DFT (r2SCAN) run on Dy1 Ru1 Si1 (Pnma) finished: rigidity modulus = 57.1 GPa, elastic modulus = 151 GPa, Poisson's coefficient ν = 0.32, mass density = 9.12 g/cc, modulus of hydrostatic compression = 141 GPa, A^U = 0.69